At the rev-vdW-DF2 level, N absorbed interstitially just under the Al-terminated Al<sub>3</sub>Ta(110) surface (least tightly bound of 3 adsorbed N per cell (4.3 per nm²), incorporated at its most favorable site up to 2.15 Å into the slab, with the others kept on the surface) shows a lowest of the three vibrational frequencies of N (host atoms fixed) of 377 1/cm, a N local vibrational mode (LVM) frequency, middle of three, host frozen of 529 1/cm and a highest of the three vibrational frequencies of N (host atoms fixed) of 683 1/cm.

At the rev-vdW-DF2 level, subsurface interstitial N under the ferromagnetic Co(0001) surface (least tightly bound of 2 adsorbed N per cell (4.2 per nm²), incorporated at its most favorable site up to 2.15 Å into the slab, with the others kept on the surface) shows a lowest of the three vibrational frequencies of N (host atoms fixed) of 532 1/cm, a N local vibrational mode (LVM) frequency, middle of three, host frozen of 580 1/cm and a highest of the three vibrational frequencies of N (host atoms fixed) of 588 1/cm.

At the rev-vdW-DF2 level, the transition state for diffusion of N into the Si-terminated PtSi(011) surface (axes b < a < c, 1.3 N atoms/nm², between its most stable site up to 2.37 Å deep and that 2.37 to 4.73 Å deep) shows a lower frequency of the two N modes orthogonal to the reaction coordinate in a rigid host of 415 1/cm and a higher of the two N vibrational frequencies perpendicular to the path (host atoms fixed) of 896 1/cm.